Simulation summary

| Compound | Symmetry | System | Theory | Remark | Result |
|---|---|---|---|---|---|
| AuAg2Cu2In7 | P2 | at 4 GPa | r²SCAN | - | V/N 20 Å³ per atom |
| W4Se7Te | P3m1 | -3% biaxial strain in the (0001) plane | GFN1-xTB (tight binding) | - | hole eff. mass (directional harmonic avg.) 0.585 m₀; strain energy per atom 22.95 meV/atom; average in-plane stress (σ_xx + σ_yy)/2 (tensile > 0) -6.933 GPa |
| HfSi₂O₆ | C222, orthorhombic | pressure: 2 GPa | HSEsol | - | computed electronic band gap 6.7 eV |
| InScN₂ | P3m1, trigonal | uniaxial strain ε = +2% along [11̄00] | LDA | - | strain energy per atom 2.363 meV/atom; axial stress under uniaxial loading (tensile positive) 2.756 GPa |
| GeSiO₄ | Cmmm, orthorhombic | - | PET-OMat-S (machine-learned potential) | - | lowest q = 0 optical phonon frequency ν_opt (minus sign if imaginary) 143.3 1/cm |
| VS₂ | P3̄m1, trigonal | - | LDA | doubtful: it includes the strain energy of another functional's geometry | ΔE (vs. Imma phase) -424.4 meV/atom |
| Ru₂Cu₃Al₃ | P6̄m2, hexagonal | - | LDA | - | electronic DOS in a window of about ±0.2 eV centered on the Fermi energy 0.429 states/eV per atom |
| SiGe | Cm | +1.6% biaxial strain in the (001) plane | GFN1-xTB (tight binding) | - | computed E_g^dir 0.489 eV |
| B2 SiRu | - | +0.8% (001) biaxial strain | PBEsol | - | strain energy per atom 2.864 meV/atom; average in-plane stress (σ_xx + σ_yy)/2 (tensile > 0) 4.666 GPa |
| LiSn2As2 | R-3m | - | PET-MAD-S 1.6 (machine-learned potential) | - | VRH shear modulus G 18.80 GPa; Young's modulus (Voigt–Reuss–Hill average) 48.52 GPa; C11 91.37 GPa; C12 29.26 GPa; C13 17.11 GPa; C33 53.74 GPa |
| GaInO₃ | R3c, rhombohedral | - | AM05 | - | hole eff. mass (directional harmonic avg.) 1.516 m₀ |
| Y₂InN₃ | P3̄m1, trigonal | pressure: 10 GPa | PET-MAD-S 1.6+D3(BJ) (machine-learned potential) | - | V/N 13 Å³ per atom |
| SrZrO3 | Amm2 | - | PBE0@PBE | - | computed electronic band gap 6.0 eV |
| Mg₂CdZn₃O₆ | Cm, monoclinic | - | rSCAN | - | computed E_g^dir 1.680 eV |
| AgInBr2I2 | P2/m | - | PBE+D3(BJ) | - | density ρ 5.480 g/cm^3; mean nearest-neighbour (NN) spacing 2.801 Å; a 6.553 Å; b-axis lattice constant 4.194 Å; unit-cell edge length c 7.049 Å; lattice angle β of the conventional cell 95.52 deg |
| NiMo2 | I4/mmm | on the lattice of TiMo2 | LDA | - | electronic DOS in a window of about ±0.2 eV centered on the Fermi energy 1.579 states/eV per atom |